at 0 K, r2SCAN gives LiZnNb3O9 (Cc) a maximum clamped Pockels coefficient r^S of 32.27 pm/V, a n³r^S in the optimum orientation of 379.4 pm/V and a maximum clamped n³r/ε (ε along the applied field) of 10.49 pm/V. at 0 K, r2SCAN+rVV10 gives NaAsTe2 (Cc) a maximum clamped Pockels coefficient r^S of 32.10 pm/V, a largest n³r at constant strain of 1219.7 pm/V and a constant-strain n³r normalised by the permittivity along the field for the most favourable direction of 85.93 pm/V. at 0 K, r2SCAN predicts that NaVWO6 (Cm) has a maximum clamped Pockels coefficient r^S of 5.39 pm/V, a n³r^S in the optimum orientation of 41.5 pm/V and a maximum clamped n³r/ε (ε along the applied field) of 3.31 pm/V. at 0 K, r2SCAN predicts that Na2H2SeS (Pmc21) has a maximum clamped Pockels coefficient r^S of 0.76 pm/V, a constant-strain n³r normalised by the permittivity along the field for the most favourable direction of 0.74 pm/V and a largest n³r at constant strain of 3.2 pm/V. at 0 K, r2SCAN predicts that CsAu2F7 (P1) has a maximum clamped Pockels coefficient r^S of 3.54 pm/V, a largest n³r at constant strain of 12.7 pm/V and a constant-strain n³r normalised by the permittivity along the field for the most favourable direction of 3.24 pm/V. at 0 K, r2SCAN gives lithium barium phosphate (P31c) a maximum clamped Pockels coefficient r^S of 2.27 pm/V, a n³r^S in the optimum orientation of 10.3 pm/V and a maximum clamped n³r/ε (ε along the applied field) of 1.19 pm/V. at 0 K, r2SCAN predicts that K3TlAl4Te8 (Cc) has a maximum clamped Pockels coefficient r^S of 6.35 pm/V, a n³r^S in the optimum orientation of 81.3 pm/V and a maximum clamped n³r/ε (ε along the applied field) of 7.92 pm/V. at 0 K, the Pockels tensor predicts that Rb3NaV2O7 (C2/m) has a maximum clamped Pockels coefficient r^S of 0.00 pm/V, a maximum clamped n³r/ε (ε along the applied field) of 0.00 pm/V and a n³r^S in the optimum orientation of 0.0 pm/V. at 0 K, r2SCAN+rVV10 gives AgAlCl4 (Pc) a maximum clamped Pockels coefficient r^S of 2.73 pm/V, a n³r^S in the optimum orientation of 13.3 pm/V and a maximum clamped n³r/ε (ε along the applied field) of 2.86 pm/V. at 0 K, r2SCAN gives Ag2GeS3 (Cmc21) a maximum clamped Pockels coefficient r^S of 4.89 pm/V, a largest n³r at constant strain of 97.6 pm/V and a maximum clamped n³r/ε (ε along the applied field) of 9.82 pm/V. at 0 K, r2SCAN gives K2NbO3(OH) (Fdd2) a maximum clamped Pockels coefficient r^S of 80.06 pm/V, a maximum clamped n³r/ε (ε along the applied field) of 12.10 pm/V and a n³r^S in the optimum orientation of 634.3 pm/V. at 0 K, r2SCAN+rVV10 predicts that ordered In1.5Al0.5Se3 (Cm) has a maximum clamped Pockels coefficient r^S of 8.08 pm/V, a largest n³r at constant strain of 145.2 pm/V and a constant-strain n³r normalised by the permittivity along the field for the most favourable direction of 13.73 pm/V. at 0 K, r2SCAN gives VSbO4 (Cc) a maximum clamped Pockels coefficient r^S of 35.69 pm/V, a n³r^S in the optimum orientation of 675.5 pm/V and a maximum clamped n³r/ε (ε along the applied field) of 14.78 pm/V. at 0 K, r2SCAN gives SrBeSiO4 (I-4) a maximum clamped Pockels coefficient r^S of 1.82 pm/V, a n³r^S in the optimum orientation of 8.2 pm/V and a maximum clamped n³r/ε (ε along the applied field) of 0.98 pm/V. at 0 K, r2SCAN+rVV10 predicts that RbMgBO3 (P213) has a maximum clamped Pockels coefficient r^S of 0.19 pm/V, a n³r^S in the optimum orientation of 0.7 pm/V and a maximum clamped n³r/ε (ε along the applied field) of 0.13 pm/V. at 0 K, r2SCAN predicts that PbSeO4 (Pmn21) has a maximum clamped Pockels coefficient r^S of 6.86 pm/V, a n³r^S in the optimum orientation of 46.9 pm/V and a maximum clamped n³r/ε (ε along the applied field) of 2.70 pm/V.